Simulation summary

Calculations on KScNb2O6 (space group #121) with LAK yield a N(E) within ~0.2 eV of E_F of 0.614 states/eV per atom.
With GGA-PBEsol, we obtain for InAg2Sb (space group #123) a N(E) within ~0.2 eV of E_F of 0.448 states/eV per atom and a Fermi-surface average of v_F of 8.963 10⁵ m/s.